crystal  space group  system  theory  bulk elastic modulus [GPa]
KNa2Cl3  P-3m1  -  DFT (LDA)  29
V4N  Pm-3m, #221  -  MACE-MPA-0 (machine-learned potential)  197
Cu2La2S5  P42/m, #84  -  DFT (r2SCAN)  72
Mo5Ti3  P4/mmm, #123  cell parameters taken from Ti3Co5  DFT (r2SCAN)  407
Sn2Au2ScY  P3m1, #156  -  PET-MAD-S 1.6 (machine-learned potential)  82
Cd2SiTe4  I-42m, #121  -  DFT-PBEsol  26
HgZn2S2Se  R3m  -  Stillinger-Weber (force field)  77
HgPdF6  R-3, #148  -  DFT-PBEsol  30
TeOI2  Pmmn, #59  -  rev-vdW-DF2  16
TaIr  Pnma  -  DFT-PBEsol  264
Al7Hg2Y3  R-3m, #166  -  PET-MAD-S 1.6 (machine-learned potential)  80
ScOs2  Fd-3m  -  DFT (LDA)  264
Cs3FeO4  I4/mmm  -  MACE-MPA-0 (machine-learned potential)  26
MoRePSb3  Cm, #8  -  MACE-MPA-0 (machine-learned potential)  115
Cu3Ir4Fe2  C2/m, #12  -  PET-OMat-S (machine-learned potential)  123
AlInZrV  P4mm, #99  -  PET-OMAD-S (machine-learned potential)  115